We ran r2SCAN+rVV10 on CsBaPdS7 (Cm) and found that its energy of formation is -0.84 eV/atom.

When AgCuCl4 (P-1) is calculated with r2SCAN+rVV10, the largest atomic moment is 0.57 μB, the magnetisation is 0.00 T and the lead of parallel spins over the best other order is -29 meV per magnetic atom.